Calculated properties

1. In2 Pd3 Ti1 (#123): r²SCAN electric field gradient (EFG) V_zz at titanium nuclei 1.54 ×10²¹ V/m², η_Q(Ti) 0.00, magnitude of C_Q(Ti) 9.17 MHz, position of the highest-frequency peak in the titanium NQR spectrum 1.97 MHz, electric field gradient (EFG) V_zz at indium nuclei -6.67 ×10²¹ V/m², η_Q(In) 0.00
2. Ag1 Cr4 Cu3 O12 (#204): HSE computed bandgap energy 0.00 eV
3. Eu1 O13 Pb4 Sb3 (#8): r²SCAN V/N 14.9 A^3/atom
4. Ge2 Hf1 Ti1 V2 (#107): r²SCAN (remark: metallic, and in good metals electrons carry most of the heat) ratio of bulk to shear moduli (K/G) 1.83, longitudinal speed of sound 5.44 km/s, sound velocity v_T (shear mode) 3.06 km/s, average acoustic velocity 3.40 km/s, θ_D 403 K, minimum phonon thermal conductivity 1.0 W/(m K)